DFT results

Compound & System & Method & Remark & Result \\
\hline
Si(100)-(2×1), with one H on each dimer atom, then modified (added HF: 3.4 per nm²) & recoil ejection of F from the surface, kick along the outward normal to the F atom, which has 1 F-Si bond to the surface and is outermost, 1.18 nm² cell at 0 K & PBEsol on r²SCAN geometries & the same calculation in r2SCAN missed its lab check on differences between elements' cohesive energies & frozen-atom removal energy (to take neutral F far away with every atom frozen) 7.03 eV \\
S-modified Mo(100) (5.1 S nm⁻² added to the bare surface) & recoil ejection of S from the surface, outermost surface S, 5-fold coordinated to Mo, kicked straight out along the normal, lateral cell area 0.79 nm², 0 K & PBEsol on r²SCAN geometries & the same calculation in r2SCAN missed its lab check on differences between elements' cohesive energies & frozen-atom removal energy (to take neutral S far away with every atom frozen) 7.44 eV \\
rearranged form of amorphous HfO2 with F, then modified (O replaced by 2 F: 3.3 per nm²) & recoil ejection of HfF5 from the surface, kick along the outward surface normal applied to HfF$_{5}$ as a unit, bridging ligands included, 1 Hf-O, 1 Hf-F and 4 F-Hf surface bonds, Hf 2.21 Å beneath the topmost atom, 1.19 nm² supercell, T = 0 K & r²SCAN+rVV10 on r²SCAN geometries & not checked against measurements; a learned potential made the glass & frozen-atom removal energy (to take neutral HfF5 far away with every atom frozen) 15.12 eV \\
pristine Ge(100) in the p(2×2) buckled-dimer reconstruction after an uptake of 6.3 Br atoms nm⁻² & recoil ejection of Br from the surface, topmost Br, bonded to 1 surface Ge atom, initial velocity along the outward normal, 1.28 nm² supercell, T = 0 K & DFT (r2SCAN) & this method missed its lab check on differences between elements' cohesive energies & frozen-atom removal energy (to take neutral Br far away with every atom frozen) 3.14 eV \\